Simulation summary

Compound, Symmetry, Case, Theory, Remark, Result
gaseous MoO(acac)⁺, -, "triplet, cation of: (acetylacetonato)oxomolybdenum", B2GP-PLYP-D3(BJ)//ωB97X-D3(BJ), "the singlet is spin-contaminated, so the true gap may differ much", ΔE_elec(singlet − triplet) 0.26 eV
amorphous HfO₂ surface bearing 6.7 OH groups per nm², -, "reaction O-H* + HfCp(NMe2)3 → O-Hf(C5H5)(NMe2)2* + HNMe2 (HfCp(NMe2)3 = (cyclopentadienyl)tris(dimethylamido)hafnium) at a full inhibitor layer of pyrrole (bound by pyrrole + OH* → C4H4N* + H2O; 3.3 per nm²), at a gas pressure of 10 Pa, in a 1.19 nm² simulation cell", transition-state theory on r²SCAN+rVV10, "not checked against measurements; a surface atom is drawn up, over an unknown barrier; one patch of a glass that a learned potential made; other bonds change too; with estimated vibrations", "log10(r_net / s⁻¹) per site at 150 °C, competing reactions neglected -16.4; log10(r_net / s⁻¹) per site at 250 °C, competing reactions neglected -14.7; log10(r_net / s⁻¹) per site at 350 °C, competing reactions neglected -13.5"
H penetration into Rh(111), -, "1.8 hydrogen atoms nm⁻², surface to subsurface (depth ≤ 2.15 Å), most stable site in each region, no quantum tunneling", rev-vdW-DF2 + harmonic transition-state theory, -, "log₁₀ k (T = 200 °C, k in s⁻¹) 4.3; log₁₀ k (T = 300 °C, k in s⁻¹) 5.8; log₁₀ k (T = 400 °C, k in s⁻¹) 6.9"
gaseous YCl⁻, -, anion of: yttrium monochloride, ωB97M-V//ωB97X-D3(BJ), -, spin multiplicity of the ground state 2
bare W(110), -, "reaction [C6H13S]* + HfCl4 → Cl* + [C6H13S]HfCl3 at a full inhibitor layer of hexanethiol (bound by HexSH → C6H13S* + ½ H2; 6.1 per nm²), less one molecule per cell,, 1.48 nm² cell, gas at 10 Pa", transition-state theory on rev-vdW-DF2//r²SCAN+rVV10, "not checked against measurements; from a constrained structure, not a true saddle; the reference layer relaxed to a lower form; the top may be a constrained point on the way into the layer; with estimated vibrations", "log10(r_net / s⁻¹) per site at 150 °C, competing reactions neglected -24.1; log10(r_net / s⁻¹) per site at 250 °C, competing reactions neglected -19.6; log10(r_net / s⁻¹) per site at 350 °C, competing reactions neglected -16.5"
an N vacancy in a stack of amorphous Ta2O5 between TiN(001) electrodes, -, "in the electrode's outer plane at interface 1, at a site bonded to 1 Ta + 5 Ti, 8.6×10¹³ per cm²", LAK, one site in one model; not checked against measurements, formation energy with the electron reservoir at the electrode Fermi level and N₂ molecules as the atomic reservoir 3.34 eV
"NiF₂* -> NiF* + F* on δ-Ni₂Si(100) with Ni termination, in the b < a < c setting", -, -, harmonic transition-state theory on RPBE//rev-vdW-DF2, "no saddle, as the path falls straight to the products", "log10(k_rev/s⁻¹) at 300 °C, per site at unit coverages 6.2"
180° polarization domain wall on (101̄0) in wurtzite-structure Al₀.₈₃₃Mg₀.₀₈₃Zr₀.₀₈₃N, -, "zigzag-type IDB*, one random solid-solution snapshot, N = 216 sites", HSE06 on r²SCAN+rVV10 geometries, not checked against measurements, σDW 198 mJ/m²
bare Mo(110) versus bare amorphous HfO2, -, "initial uptake of MoCl5 after the inhibitor aniline (100 Pa; a layer with a one-molecule gap in each cell wherever it stays), at 10 Pa precursor", transition-state theory on r²SCAN+rVV10 (no better than guessing on published processes), "this method missed its lab check on sticking probabilities; first steps on ideal surfaces, not a film's selectivity; one patch of a glass that a learned potential made; this approach missed its lab check on selectivity; uptake on Mo(110) may be too high; uptake on bare HfO2 may be too high", log10 of the uptake rate on Mo(110) over that on bare HfO2 (250 °C) 0.0; log10 of the uptake rate on Mo(110) over that on bare HfO2 (400 °C) 0.0; log10 of the uptake rate on Mo(110) over that on bare HfO2 (550 °C) 0.0
"a single Cu adatom at a close-packed step, with Ta in every second site of its edge, of Cu(100)", -, -, transition-state theory on RPBE with PBEsol's prefactor, "the same calculation in r2SCAN+rVV10 missed its lab check on barriers; the added element's arrangement is assumed; only a scale, as the barrier is under 3 kT", "hopping rate per path along the step edge, at its foot, at 250 °C 1.9e+11 s⁻¹; hopping rate per path along the step edge, at its foot, at 400 °C 3.5e+11 s⁻¹"
single N₂ molecule in an interstitial position in amorphous 2:1 Ga-Zn oxide, -, "site next to a void, relaxing at q = 0 to an N₂ molecule with no N–metal bonds, Fermi level at the CBM, referenced to gas-phase N₂", DD-PBE0, a learned potential made the glass; not checked against measurements; without dispersion; one site in one model, E^f (q = 0) 0.53 eV
monoclinic (P21/c) HfO2 with Sr on 3.12% of the cation sites and compensating vacancies on 1.56% of the O sites, -, "clamped to the polar phase's (111) plane at -1% biaxial strain, in its own lowest orientation, one quasi-random Hf31SrO63 cell", r²SCAN+rVV10, not checked against measurements; the monoclinic phase is strongly distorted, "min(apc, bpc, cpc) 5.047 angstrom; length of the middle pseudocubic axis 5.151 angstrom; pseudocubic long-axis length 5.371 angstrom"
Pd_6 cluster on the bare WC(0001) surface with W as the outermost layer, -, unreacted with the surface, DFT (PBEsol), "the same calculation in r2SCAN+rVV10 missed its lab check; a larger cell may hold a lower, longer shape", energy of the heaped or upright form less the flat-lying form 1.95 eV
La₃ZrSb₅, #193, r2SCAN lattice parameters and atomic positions, DFT (PBEsol), "without dispersion, so weakly bound layers or chains may lie too far apart", average Fermi velocity 6.17 ×10⁵ m/s
second intermediate in the aqueous cleavage of the Si-O bond of Si(OH)3-OSiH3 (a cluster model of SiO2) by HF with H3O⁺, -, "3 further explicit waters, etchant at 1 mol/L, its parts already together, associative path; at this point: adduct", ωB97M-V/SMD//B3LYP-D4, -, Wiberg bond index of the Si–O bond to the leaving group 0.36; IAO net charge q(Si) of the central atom 1.94 e; leaving-oxygen IAO charge -0.86 e; WBI of the newly formed Si–F bond 0.54
added Mo atom in a-Si:H (H content 10 at.%), -, "q = 0, average of the lowest-energy sites of the cells", DD-PBE0 on r²SCAN geometries, not checked against measurements; a learned potential made the glass; the glass settled further in some cells, incorporation energy relative to an isolated Mo atom -5.48 eV